Computed values

formula & space group & case & method & remark & result \\
\hline
YLuCu$_{4}$O$_{8}$ & No. 82 & - & SevenNet-l3i5 (machine-learned potential) & - & formation energy per atom -1.68 eV atom⁻¹ \\
C$_{4}$H$_{20}$B$_{4}$Cl$_{2}$N$_{2}$O$_{6}$ & No. 2 & under 1 GPa & HSE06+D3 & doubtful: a label or description may not fit the structure that was computed & lattice parameter c 8.903 Å \\
Li$_{2}$HgSiS$_{2}$Se$_{2}$ & No. 42 & - & PBEsol+D3 & - & CBM effective mass 0.20 m_0 \\
PbMoO$_{4}$ & No. 141 & - & DFT (LDA) & - & directionally averaged hole effective mass (harmonic mean) 0.654 m_0 \\
TaSn & No. 139 & lattice fixed to that of VSn & OFR2 & - & DOS within ~0.2 eV of E$_{F}$ 0.796 states/eV per atom; average Fermi velocity 3.849 10⁵ m/s \\
Ba$_{3}$GeS$_{4}$ & No. 123 & - & WC & - & CBM effective mass 0.27 m_0 \\
CH$_{7}$N$_{7}$O$_{4}$ & No. 7 & under 1.5 GPa & rVV10 & - & calculated band-gap energy 1.79 eV \\
NbCo$_{6}$Cu$_{5}$ & No. 65 & - & DFT-PBEsol & - & longitudinal acoustic velocity (polycrystalline average) 5.739 km s⁻¹; aggregate shear-wave velocity V$_{S}$ 2.900 km s⁻¹; Debye temperature from elastic wave velocities 431.5 K \\